[r2SCAN meta-GGA] an O vacancy near the interface of orthorhombic Hf0.5Zr0.5O2(100) on amorphous SiO2, 1.8 Å into the amorphous SiO2 from interface 1, total charge 0, reaction: Si-Si + H2 → Si-H + H-Si (remark: one path at one site in one model; the products have a lower arrangement; not checked against measurements): EFS relative to neutral site + H2(g) = 0.48 eV
[r2SCAN meta-GGA] ordinary In–O bond in the vicinity of the interface of amorphous Al2O3 on amorphous InGaZnO4, 3.3 Å into the amorphous InGaZnO4 from interface 2, total charge 0, reaction: In-O + H2 → In-H + H-O (remark: one path at one site in one model; may include a change elsewhere in the stack; the products have a lower arrangement; not checked against measurements): EFS relative to neutral site + H2(g) = 1.06 eV
[HISS] oxygen vacancy near the a-HfO2/a-Al2O3 interface, 0.1 Å into the amorphous Al2O3 from interface 1, total charge 0, reaction: the O vacancy + H2 → 2 H on its cations (remark: one path at one site in one model; may include a change elsewhere in the stack; not checked against measurements): EFS relative to neutral site + H2(g) = -1.79 eV
[r2SCAN meta-GGA] an O vacancy near the interface of amorphous Al2O3 on bixbyite In2O3(001), 5.1 Å into the amorphous Al2O3 from interface 2, total charge 0, reaction: the O vacancy + H2 → 2 H on its cations (remark: one path at one site in one model; not checked against measurements): EFS relative to neutral site + H2(g) = -1.09 eV
[RPBE] ordinary Hf–O bond in the vicinity of the interface of amorphous HfO2 on amorphous InGa3Zn2O8, 3.0 Å into the amorphous HfO2 from interface 1, total charge 0, reaction: Hf-O + H2 → Hf-H + H-O (remark: one path at one site in one model; the products have a lower arrangement; not checked against measurements): EFS relative to neutral site + H2(g) = 1.88 eV
[r2SCAN+rVV10] oxygen vacancy (V_O) close to the interface between amorphous SiO2 and amorphous InGaZnO4 (model 2), 1.2 Å into the amorphous InGaZnO4 from interface 1, total charge 0, reaction: the O vacancy + H2 → 2 H on its cations (remark: one path at one site in one model; the products have a lower arrangement; not checked against measurements): EFS relative to neutral site + H2(g) = 0.39 eV
[HISS] regular Ga-O bond near the interface of amorphous Al2O3 on β-Ga2O3(-201), 1.8 Å into the β-Ga2O3 from interface 1, total charge 0, reaction: Ga-O + H2 → Ga-H + H-O (remark: one path at one site in one model; the products have a lower arrangement; not checked against measurements): EFS relative to neutral site + H2(g) = 3.08 eV
[r2SCAN meta-GGA] near-interface V_O at the cation-terminated In0.5Ga0.5As(001)/Al2O3 interface, 0.1 Å into the In0.5Ga0.5As from interface 1, the upper cation-terminated (001) face of In0.5Ga0.5As against Al2O3, total charge 0, reaction: the O vacancy + H2 → 2 H on its cations (remark: one path at one site in one model; an end point may not be fully relaxed; the path dips below its end; not checked against measurements): EFS relative to neutral site + H2(g) = 1.17 eV
[r2SCAN+rVV10] O vacancy in the near-interface region of crystalline monoclinic HfO2(001) on amorphous SiO2, 2.2 Å into the amorphous SiO2 from interface 1, total charge 0, reaction: Si-Si + H2 → Si-H + H-Si (remark: one path at one site in one model; an end point may not be fully relaxed; may include a change elsewhere in the stack; the path dips below its end; not checked against measurements): EFS relative to neutral site + H2(g) = -0.68 eV
[RPBE] oxygen vacancy (V_O) close to the interface of ZnO(11-20) with amorphous Al2O3, 0.5 Å into the amorphous Al2O3 from interface 1, total charge 0, reaction: the O vacancy + H2 → 2 H on its cations (remark: one path at one site in one model; the products have a lower arrangement; not checked against measurements): EFS relative to neutral site + H2(g) = 0.29 eV
[r2SCAN+rVV10] an O vacancy near the interface of amorphous HfO2 on amorphous In3GaZn2O8, 1.2 Å into the amorphous HfO2 from interface 2, total charge 0, reaction: the O vacancy + H2 → 2 H on its cations (remark: one path at one site in one model; an end point may not be fully relaxed; may include a change elsewhere in the stack; not checked against measurements): EFS relative to neutral site + H2(g) = -0.37 eV
[RPBE] ordinary Hf–O bond in the vicinity of the interface of amorphous HfO2 on amorphous InGaZn4O7, 0.9 Å into the amorphous HfO2 from interface 1, total charge 0, reaction: Hf-O + H2 → Hf-H + H-O (remark: one path at one site in one model; an end point may not be fully relaxed; not checked against measurements): EFS relative to neutral site + H2(g) = 1.84 eV